Calculated properties

rev-vdW-DF2 gives cyclo[CH(SiH3)CHCHCHCH] adsorbed on Si/Ti-terminated C54-TiSi2(131) (axes a < b < c) a nearest surface Ti distance from adsorbate Si of 2.62 Å, a nearest surface Ti distance from adsorbate H of 1.83 Å, a nearest surface Ti distance from adsorbate C of 2.24 Å, a nearest surface Si distance from adsorbate C of 1.93 Å, a maximum Si–H bond distance in the adsorbate of 1.69 Å and an intra-adsorbate Si–C bond length of 1.94 Å.
rev-vdW-DF2 predicts that SiH3Cl on Si-terminated TiSi(210) (b < c < a setting) has a nearest surface Ti distance from adsorbate Si of 2.54 Å, a shortest adsorbate-surface Si-Si bond length of 2.75 Å, a nearest surface Ti distance from adsorbate H of 1.83 Å, a nearest surface Ti distance from adsorbate Cl of 2.66 Å, a maximum Si–H bond distance in the adsorbate of 1.64 Å and an intra-adsorbate Si–Cl bond length of 2.28 Å.
rev-vdW-DF2 predicts that SiF3(ads) on Ti5Si3(0001) with Si/Ti termination (remark: the program warned about an electronic state) has a nearest surface Ti distance from adsorbate Si of 2.64 Å, a nearest surface Ti distance from adsorbate F of 2.27 Å and a maximum F–Si bond distance in the adsorbate of 1.68 Å.
r2SCAN+rVV10 gives SiH2Cl2 adsorbed on bare Ti(0001) (coverage 0.84 per nm², reacted: split into SiH (on Ti), H (on Ti) and 2 × Cl (on Ti), 1 Si-H and 2 Si-Cl bonds opened) (remark: the slab's magnetism is unchecked; the slab's magnetism is probably much exaggerated) a minimum Si-Ti distance between adsorbate Si and surface Ti of 2.49 Å, a minimum Cl-Ti distance between adsorbate Cl and surface Ti of 2.47 Å and a minimum H-Ti distance between adsorbate H and surface Ti of 1.95 Å.